We ran DFT-r2SCAN on an O atom (bonded to 2 In and 1 Ga; 2.78 Å from the defect) at interstitial H (charge -1; as H on metal; nearest metals Ga at 1.6 Å, In at 2.1 Å, In at 2.7 Å, Zn at 3.3 Å and In at 3.4 Å) in non-crystalline InGaZnO<sub>4</sub> (remark: such values missed their lab check; a learned potential made the glass; usually not the lowest form at this charge) and found that its quadrupole coupling C_Q of ¹⁷O is 4.34 MHz and its field-gradient asymmetry η is 0.45.